| Formula | System | Functional | Remark | ΔE_sub of Pt relative to the most stable Pt state there [eV] | ΔE(Pt_Cu–V_Cu) vs. the lowest-energy Pt configuration there [eV] | Pt interstitial(cy) energy relative to the Pt ground-state configuration there [eV] |
|---|---|---|---|---|---|---|
| Pt diffusion along the coincidence interface of Cu(111) with β-Si3N4(0001) | matched at 9:1 surface cells, rotated by 0°, Si3N4 strained by -0.3% and -0.3% | DFT-PBEsol | the same calculation in r2SCAN missed its lab check; an idealized interface | 0.00 | 0.80 | 0.42 |